Simulation summary

Formula	Space group	Case	Functional	Remark	Result
MnIr3	P4/mmm	+2.25% biaxial strain in the (110) plane	DFT-r2SCAN	not the ground state	density of states within about 0.4 eV of the Fermi level 0.963 states/eV per atom; highest zone-centre vibration of the computed cell 225.9 cm⁻¹; largest spin moment on one atom 3.599 μB; energy relative to the unstrained cell 25.03 meV/atom; mean in-plane stress, positive in tension 12.18 GPa
ZrTiMoN3	P312	-	DFT-r2SCAN	-	density of states within about 0.4 eV of the Fermi level 0.418 states/eV per atom